We ran r²SCAN+rVV10 on a C atom (in C2H5; bonded to 3 H and C) of reacted ZnEt2 (split into C2H5Zn (on Rh) and C2H5 (on Rh)) on pristine Rh(111) (coverage 1.01 × 10¹⁴ cm⁻²) (remark: other products may be lower) and found that its shortest bond length C-H is 1.09 Å, its longest bond length C-H is 1.12 Å, its bond length C-C is 1.52 Å and its height above the adsorbate-free surface's top heavy atom is 2.6 Å. When Ti at the Y position in YAl3N4 (Cm) (ordered alloy) is calculated with HSE06, the distance from the Ti atom to its nearest neighbour, N (charge +1) is 1.86 Å, the displacement of the Ti atom from the lattice site (charge +1) is 0.02 Å, the distance from the Ti atom to its nearest neighbour, N (charge 0) is 1.96 Å and the displacement of the Ti atom from the lattice site (charge 0) is 0.01 Å. When a Ga atom (bonded to 4 O at 1.78 to 1.86 Å) in amorphous oxide with a metal composition of In:Ga:Zn = 2:1:2 (melt-quench model no. 4, without defects) is calculated with HSE06 on r²SCAN geometries (remark: such values missed their lab check; a learned potential made the glass), the quadrupole coupling C_Q of ⁷¹Ga is -16.3 MHz. We ran rev-vdW-DF2//r²SCAN+rVV10 on the reaction MoO2Cl2 → MoO2Cl* + Cl* on bare Pt(111) (1.07 nm² cell) (remark: r2SCAN+rVV10 missed its lab check on barriers; a higher saddle may lie on the way; a lower path may exist; its electronic state is in doubt; the adsorbed molecule has a nearly broken bond) and found that its activation barrier (from the adsorbed state) is 0.10 eV. When Pt at the Ta position in B-tantala is calculated with HSE06 (remark: a further charge may be stable), the lowest stable charge is -3 e. We ran ωB97M-V//ωB97X-D3(BJ) on the gas-phase dissociation GaH2(SiMe3) → GaH(SiMe3) + H (remark: not checked against measurements) and found that its bond dissociation energy at 0 K is 3.29 eV. When a freestanding 1.82 nm (111) film of molybdenum (Im-3m) (20-layer slab at 300 K, current in the [10-1] direction, from site projections within atomic spheres) is calculated with r²SCAN, the share of the ballistic conductance (layer 7 from the top) is 4.8 %, the share of the ballistic conductance (layer 8 from the top) is 4.7 %, the share of the ballistic conductance (layer 9 from the top) is 4.9 % and the share of the ballistic conductance (layer 10 from the top) is 4.7 %. When a Cl atom (bonded to Mo) of intact adsorbed MoO2Cl2 on pristine Co(0001) (coverage 1.19 × 10¹⁴ cm⁻²) is calculated with r²SCAN ΔSCF on r²SCAN+rVV10 geometries (remark: its lab check passed, but had no case like this; partly dissociated, with a bond stretched by over 18%; at best metastable, as a reacted form is lower), the core-level Cl 2p3/2 binding energy (from the Fermi level, calibrated to one measured line) is 197.90 eV. When the precursor complex for the gas-phase Al(CH3)2Cl + SiH2 → Al(SiH2CH3)(CH3)Cl insertion (in the singlet electronic state) is calculated with PW6B95-D3(BJ)//ωB97X-D3(BJ) (remark: not checked against measurements), the enthalpy at 298 K relative to the separated reactants is -130.7 kJ/mol. We ran RPBE on a 6-atom Al cluster on bare TiN(100) (unreacted with the surface) (remark: the same calculation in r2SCAN+rVV10 missed its lab check) and found that its energy of the heaped or upright form less the flat-lying form is 0.41 eV. We ran TASK on r²SCAN geometries on SnO2 (P42/mnm) at a substitutional H doping level of 8.6×10²⁰/cm³ (1.56% of O positions) (neutral dopants arranged periodically, fixed undoped r2SCAN cell, without spin-orbit interaction) (remark: the same calculation in HSE06 missed its lab check) and found that its rise of the absorption edge (undoped host with as many electrons in rigid bands) is 1.202 eV, its optical effective mass (undoped host with as many electrons in rigid bands) is 0.388 m_e and its unscreened plasma energy (undoped host with as many electrons in rigid bands) is 1.75 eV. We ran ωB97M-V//r²SCAN+rVV10 on the reaction O-Hf(C5H5)(NMe2)2* + H2O → O-Hf(C5H5)(NMe2)(OH)* + HNMe2 (co-reactant's ligand exchange; following O-H* + HfCp(NMe2)3 → O-Hf(C5H5)(NMe2)2* + HNMe2; the grafted Hf is bonded to two O and one OH of the surface) on monoclinic HfO2(001) with a bridging hydroxyl coverage of 7.6 OH/nm² (1.06 nm² surface cell) (remark: r2SCAN+rVV10 missed its lab check on barriers; a higher saddle may lie on the way; the barrier may be largely the molecule's release from another site) and found that its activation barrier (from the adsorbed state) is 0.87 eV, its transition-state energy (relative to the separated reactants) is -0.08 eV, its reverse barrier (from the adsorbed products) is 1.21 eV and its overall barrier (largest rise from any state to a later one, desorption included) is 0.91 eV. When the etch step (*N)2(*NH)SiH + HF(g) + H2O(g) → (*N)2(*NH)SiF + H2(g) + H2O(g) (HF replacing H, with H2O as the proton's relay) on (0001) face of beta-Si3N4 carrying 6.0 NH2 and 6.0 NH groups per square nanometer (1.50 nm² surface cell) is calculated with r²SCAN+rVV10, the zero-point correction to the activation barrier (from the adsorbed state) is -0.11 eV, the zero-point correction to the transition-state energy (relative to the separated reactants) is 0.08 eV, the zero-point correction to the co-adsorption energy of both molecules before reaction is 0.19 eV and the zero-point correction to the reaction energy (from the separated reactants to the separated products) is -0.14 eV. We ran r²SCAN+rVV10 on ilmenite-type SmAlO3 (stress-free) (remark: not checked against measurements; the ilmenite-type cell's phonons weren't tested) and found that its energy relative to the perovskite phase is 1344.2 meV per formula unit. We ran RPA+rSE@PBEsol//r²SCAN+rVV10 on HfCl4 adsorbed on Si(111), with one H on each top Si atom (coverage 0.87 per nm², intact) (remark: not checked against measurements) and found that its adsorption energy (negative if bound) is -0.40 eV. When a Zn atom (bonded to 4 O at 1.93 to 2.18 Å) in a-InGaZnO4 (cooling rate 270 K/ps) (melt-quench model no. 4, without defects) is calculated with HSE06 on r²SCAN geometries (remark: such values missed their lab check; a learned potential made the glass), the quadrupole coupling C_Q of ⁶⁷Zn is 26.5 MHz. We ran r²SCAN on chlorine incorporated in place of oxygen in an amorphous In-Ga-O network (In-to-Ga ratio of 1 to 5) (O site, originally CN = 3 with r(O–Ga) = 1.83, 1.95, 1.95 Å) (remark: a learned potential made the glass; not checked against measurements; one site in one model) and found that its reaction energy of filling the O vacancy (negative if favourable) (from ½Cl2, charge 0 when empty and +1 when filled, Fermi level at the conduction band minimum) is -2.63 eV and its reaction energy of filling the O vacancy (negative if favourable) (from ½Cl2, charge +2 when empty and +1 when filled, Fermi level at the conduction band minimum) is -2.19 eV. When the recoil ejection of SiF2 from the surface of α-quartz SiO2(0001) with 9.7 F per nm² (SiF2 launched as a whole with 17.83 eV along the outward normal, its Si having 2 bonds to surface O and lying 1.29 Å below the outermost atom, 1.44 nm² surface cell, T = 0 K, single trajectory) is calculated with r²SCAN molecular dynamics (remark: may be off, as the trajectory didn't conserve energy well), the force pulling the SiF2 back (at 235.35 fs) is -0.59 eV/Å, the force pulling the SiF2 back (at 295.35 fs) is 0.63 eV/Å and the force pulling the SiF2 back (at 361.56 fs) is 0.21 eV/Å. We ran r²SCAN+rVV10 on CH4 on a suspended single layer of WS2 (not dissociated, surface concentration 0.72E14 cm-2) and found that its shortest nonbonded distance from adsorbate H to surface S is 3.30 Å and its largest change in C-H bond length on adsorption is 0.002 Å. We ran r²SCAN on r²SCAN+rVV10 geometries on the reaction Ge-O + H2O → Ge-OH + H-O of one molecule with one Ge-O bond in vitreous GeO2 (a single typical 1.75 Å bond between the attacked Ge (bound to 4 O) and the leaving O (bound to 2 Ge, bond angle 132°)) (remark: barely checked against measurements; a learned potential made the glass; other bonds change too; probably about 0.2 eV too low, to judge by coupled cluster on molecules; the attacked bond doesn't fully break) and found that its activation barrier (from the molecule's lowest state beside the bond) is 1.33 eV. We ran ωB97M(2) with measured sublimation enthalpies and rev-vdW-DF2's formation energy of the solid on the reaction Rh(C2H4)2Cp(g) + 2 Al(C2H5)3(g) → RhAl(s) + Al(C2H5)2Cp(g) + 5 C2H4(g) + C2H6(g) + H2(g) (remark: the same calculation in ωB97M-V missed its lab check) and found that its reaction enthalpy at 298 K is -0.21 eV. We ran r²SCAN on a regular Si-N bond near the interface of Si3N4 on the polar faces of GaN (1.1 Å into the amorphous Si3N4 from interface 2, the N face, (000-1), of GaN against Si3N4, total charge 0, reaction: Si-N + H2 → Si-H + H-N) (remark: one path at one site in one model; the bonds that change differ from those named; only H's modes are counted; not checked against measurements) and found that its zero-point correction to the forward barrier (with hydrogen) is 0.054 eV, its zero-point correction to the forward barrier (with deuterium) is 0.038 eV, its zero-point correction to the reverse barrier (with hydrogen) is -0.093 eV, its zero-point correction to the reverse barrier (with deuterium) is -0.066 eV, its zero-point correction to the reaction energy (with hydrogen) is 0.148 eV and its zero-point correction to the reaction energy (with deuterium) is 0.104 eV. When aqueous [Ta(O2)2(OH)2(H2O)]⁻ (distorted pentagonal bipyramidal, singlet, ligand bound by 4 O; ligand, in any protonation state: peroxide) is calculated with ωB97M-V/SMD//B3LYP-D4 with no outer waters, the intrinsic atomic orbital charge on Ta is 1.92 e, the mean intrinsic atomic orbital charge per O2 ligand is -1.09 e, the mean intrinsic atomic orbital charge per hydroxide ligand is -0.45 e, the intrinsic atomic orbital charge on the water ligand is 0.16 e and the intrinsic atomic orbital charge on the most positive H is 0.435 e. We ran r²SCAN ΔSCF on r²SCAN+rVV10 geometries on a C atom (bonded to H and 2 C) of intact adsorbed hexafluoroacetylacetone (enol) on uncovered (100) face of Si0.5Ge0.5, reconstructed into asymmetric dimers with primitive (2×2) periodicity (coverage 0.82 × 10¹⁴ cm⁻²) (remark: its lab check passed, but had no case like this; one random arrangement of the alloy; less sure, as electrons probably drifted into a level that the hole pulls down) and found that its core-level C 1s binding energy (from the vacuum level of the adsorbate-free surface, calibrated to one measured line) is 289.54 eV. We ran r²SCAN on an O atom (bonded to 4 In; 3.93 Å from the defect) at interstitial H (charge -1; as H on metal; nearest metals In at 1.8 Å, In at 2.2 Å, Ga at 2.9 Å, In at 3.0 Å and Zn at 3.7 Å) in amorphous oxide with a metal composition of In:Ga:Zn = 3:1:1 (remark: not checked against measurements; a learned potential made the glass; usually not the lowest form at this charge; includes a lasting rearrangement of the glass; without the cell's charged background, about 0.2 eV higher per unit of positive charge; with the core hole its sign may differ) and found that its initial-state O 1s binding-energy shift (relative to its element's mean in the defect-free film) is 0.07 eV and its initial-state O 1s binding-energy shift (relative to the same atom without the defect) is 0.10 eV. We ran HISS on a single H trapped at an O vacancy in amorphous In–Ga–O with an In:Ga cation ratio of 1:1 (averaged across sites, E_F at the CBM, relative to half the O2 and half the H2 energies) (remark: a learned potential made the glass; not checked against measurements; some of its traps are shallow in r2SCAN, and may ionise in a larger cell) and found that its formation energy (charge -1) is 4.81 eV. We ran HSE06 on r²SCAN geometries on an O atom (of a hydroxyl; neighbours Ga at 1.92 Å (which has 5 O), In at 2.27 Å (6 O); H at 0.978 Å; 0.98 Å from the defect) at interstitial H (charge -1; as a hydroxyl; nearest metals Ga at 2.3 Å, Ga at 2.6 Å, Ga at 2.7 Å, In at 2.8 Å and Ga at 3.1 Å) in amorphous In-Ga oxide (In:Ga = 1:2) (remark: such values missed their lab check; a learned potential made the glass; metals trap two of the electrons, and in HSE06 such forms are almost never as stable as charge +1; includes a lasting rearrangement of the glass) and found that its quadrupole coupling C_Q of ¹⁷O is 6.86 MHz and its field-gradient asymmetry η is 0.56. When a 4-atom Ni cluster on Ru(0001), with a quarter layer of O in hcp hollows (2×2) (unreacted with the surface) is calculated with r²SCAN+rVV10 (remark: this method missed its lab check; rests on an intact structure that is metastable against reacting with the surface; the program warned about an electronic state; the slab's magnetism may be an artefact), the energy of the heaped or upright form less the flat-lying form is 1.01 eV. When a surface Al atom (bonded to 5 O, and to F of the adsorbate; 1.9 Å below the adsorbate-free surface's top heavy atom) beside intact adsorbed HfF4 on a-Al2O3 with OH coverage of 7.2 nm⁻² (coverage 0.90 × 10¹⁴ cm⁻²) is calculated with r²SCAN ΔSCF on r²SCAN+rVV10 geometries (remark: its lab check passed, but had no case like this; one small patch, and a learned potential made the glass; the surface is metastable, as it has a lower form; its calibration, in a metal, may not carry over; a bond of the surface opens), the core-level Al 2p3/2 binding energy (from the vacuum level of the adsorbate-free surface, calibrated to one measured line) is 79.86 eV. We ran PW6B95-D3(BJ)//ωB97X-D3(BJ) on the reactant complex of the gas-phase addition RuOF4 + NH3 → Ru(NH2)(OH)F4 (singlet) (remark: not checked against measurements) and found that its enthalpy at 298 K relative to the separated reactants is -86.8 kJ/mol. We ran harmonic transition-state theory on rev-vdW-DF2 on the dissociation step *CH2CHCHCCHCH → *CHCHCCHCH + *CH2 on the (111) facet of Cu (remark: this method missed its lab check on barriers; the saddle has no imaginary mode on a rigid slab) and found that its log10 of the forward rate constant in s⁻¹ (200 °C) is -2.4, its log10 of the forward rate constant in s⁻¹ (300 °C) is 0.4, its log10 of the forward rate constant in s⁻¹ (400 °C) is 2.3 and its log10 of the backward rate constant in s⁻¹ (300 °C, per site at unit coverages) is 10.9. We ran LAK on r²SCAN geometries on an In atom (with a share of the trapped electrons; neighbours O at 2.10, 2.17, 2.24, 2.37 and 2.49 Å; nearest metal In at 3.07 Å; 1.82 Å from the defect) at an O vacancy holding one H (charge -1; as H on metal; the missing O was bonded to 2 In and 1 Zn; nearest metals In at 1.6 Å, In at 1.8 Å, Zn at 2.3 Å, In at 3.2 Å and In at 3.3 Å) in non-crystalline In-Zn oxide of metal composition In:Zn = 1:1 (remark: such values missed their lab check, which had only other elements; a learned potential made the glass; the structure isn't a minimum in HSE06; it may ionize in a larger cell; metals trap two of the electrons, and in HSE06 such forms are almost never as stable as charge +1) and found that its quadrupole coupling C_Q of ¹¹⁵In is -230 MHz and its field-gradient asymmetry η is 0.85.